Calculated properties

With DFT-r2SCAN, we obtain for the (1-10) surface of Nb3Ge in P1 a surface energy of 1.81 J/m². Calculations on the Be<sub>2</sub>Cu<sub>2</sub>Ni (103) surface in P4/mmm, tetragonal with DFT-r2SCAN yield a surface energy of 2.18 J/m². With DFT-r2SCAN, we obtain for the TaBi<sub>2</sub>AgTe<sub>2</sub>O<sub>10</sub> (010) surface in P-1, triclinic a surface energy of 0.42 J/m². Calculations on the RuTcV<sub>6</sub> (104) surface in I4/mmm, tetragonal with DFT-r2SCAN yield a surface energy of 3.30 J/m². With r2SCAN+rVV10, we obtain for the TiCd<sub>2</sub>Te<sub>4</sub> (101) surface in I-4, tetragonal (remark: may be polar) a surface energy of 0.39 J/m². Calculations on the (102) surface of Re2GaAlSi2 in P4mm with DFT-r2SCAN (remark: may be polar) yield a surface energy of 2.43 J/m². With DFT-r2SCAN, we obtain for the Pd<sub>2</sub>Ti (001) surface in I4/mmm, tetragonal a surface energy of 1.80 J/m². With DFT-r2SCAN, we obtain for the Pd<sub>3</sub>Cs<sub>2</sub>Se<sub>4</sub> (001) surface in Fmmm, orthorhombic a surface energy of 0.07 J/m². Calculations on the WN<sub>2</sub> (10-12) surface in P6<sub>4</sub>22, hexagonal with DFT-r2SCAN (remark: may be polar) yield a surface energy of 1.45 J/m². Calculations on a (100) slab of downeyite (SeO<sub>2</sub>) with r2SCAN+rVV10 yield a surface energy of 0.45 J/m². Calculations on the BeIr<sub>4</sub>B<sub>3</sub> (112) surface in I4/mcm, tetragonal with DFT-PBEsol yield a surface energy of 1.85 J/m². With r2SCAN+rVV10, we obtain for the In<sub>3</sub>Se<sub>2</sub> (10-17) surface in R-3m, rhombohedral a surface energy of 0.39 J/m². With DFT-r2SCAN, we obtain for the GaNbZrGe<sub>3</sub> (11-1) surface in C2, monoclinic a surface energy of 1.41 J/m². Calculations on the Mn<sub>2</sub>C (110) surface in Pbcn, orthorhombic with DFT-r2SCAN yield a surface energy of 1.97 J/m². Calculations on the CdHgSeS (11-20) surface in R3m, rhombohedral with r2SCAN+rVV10 yield a surface energy of 0.41 J/m². With DFT-r2SCAN, we obtain for the (101) surface of Ag2BeSiS4 in I-4 (remark: may be polar) a surface energy of 0.50 J/m². Calculations on the Al<sub>4</sub>NiBeO<sub>8</sub> (021) surface in Cmc2<sub>1</sub>, orthorhombic with r2SCAN+U yield a surface energy of 1.85 J/m². Calculations on the Th<sub>2</sub>O<sub>2</sub>S (01-13) surface in P-3m1, trigonal with DFT-r2SCAN yield a surface energy of 0.89 J/m². Calculations on the TaAg<sub>3</sub>S<sub>4</sub> (110) surface in P-43m, cubic with DFT-r2SCAN yield a surface energy of 0.43 J/m². Calculations on the Ni<sub>3</sub>Mn<sub>2</sub>La (221) surface in Cmmm, orthorhombic with DFT-r2SCAN yield a surface energy of 1.53 J/m². Calculations on the SnTa<sub>36</sub>Si<sub>17</sub>C<sub>18</sub> (10-10) surface in P-6m2, hexagonal with DFT-r2SCAN yield a surface energy of 1.97 J/m². Calculations on the Tl<sub>3</sub>KCl<sub>4</sub> (310) surface in Im-3m, cubic with r2SCAN+rVV10 yield a surface energy of 0.37 J/m². Calculations on the (010) surface of KTlAl2As4S10 in P1 with DFT-r2SCAN yield a surface energy of 0.12 J/m². With r2SCAN+rVV10, we obtain for the Mg<sub>3</sub>CdO<sub>2</sub>F<sub>6</sub> (01-12) surface in R-3, rhombohedral a surface energy of 0.87 J/m². With DFT-r2SCAN, we obtain for the (11-21) surface of NiIrSb in P63/mmc (no spin) (remark: perhaps lowered by a distortion) a surface energy of 0.52 J/m². Calculations on the InHgK<sub>3</sub>TeS<sub>3</sub> (11-1) surface in P2<sub>1</sub>/c, monoclinic with DFT-r2SCAN (remark: perhaps lowered by a distortion) yield a surface energy of 0.23 J/m². With DFT-r2SCAN, we obtain for the Sc<sub>3</sub>Sr<sub>2</sub>Ge<sub>4</sub> (010) surface in Pnma, orthorhombic a surface energy of 0.89 J/m². Calculations on the (11-23) surface of CsHfTe2 in R-3m with r2SCAN+rVV10 yield a surface energy of 0.34 J/m². With DFT-r2SCAN, we obtain for the Cu<sub>2</sub>Co<sub>7</sub>FeTe<sub>2</sub> (0001) surface in P3m1, trigonal a surface energy of 0.06 J/m². With DFT-r2SCAN, we obtain for the PdCd<sub>15</sub>Te<sub>15</sub> (011) surface in Pc, monoclinic a surface energy of 0.34 J/m². With DFT-r2SCAN, we obtain for the VTi<sub>2</sub>N<sub>3</sub> (130) surface in Immm, orthorhombic a surface energy of 1.48 J/m². With DFT-r2SCAN, we obtain for the SnGa<sub>3</sub>Ni<sub>3</sub> (0001) surface in P-3m1, trigonal (without spin polarization) a surface energy of 0.21 J/m².